DFT results

At the ωB97M-V//ωB97X-D3(BJ) level, the gas-phase reaction HfI4 + Si(OSiH3)3 → HfI3 + SiI(OSiH3)3 (second reactant: a molecular model of an E′ centre, which is a threefold Si with an unpaired electron; surface modeled: silica) (remark: not checked against measurements; strong spin-orbit coupling is left out) shows a Gibbs energy of reaction at 100 °C and 1 bar of -10.0 kJ/mol, a Gibbs energy of reaction at 200 °C and 1 bar of -11.2 kJ/mol, a Gibbs energy of reaction at 300 °C and 1 bar of -12.6 kJ/mol and a Gibbs energy of reaction at 400 °C and 1 bar of -14.0 kJ/mol. At the harmonic transition-state theory on rev-vdW-DF2 level, the reaction MoH2(Cp)* → MoH2* + (Cp)* on Mo/Si-terminated tetragonal MoSi2(110) (remark: this method missed its lab check on barriers) shows a log10 of the forward rate constant in s⁻¹ (200 °C) of -6.2, a log10 of the forward rate constant in s⁻¹ (300 °C) of -2.6, a log10 of the forward rate constant in s⁻¹ (400 °C) of -0.1 and a log10 of the backward rate constant in s⁻¹ (300 °C, per site at unit coverages) of 9.1.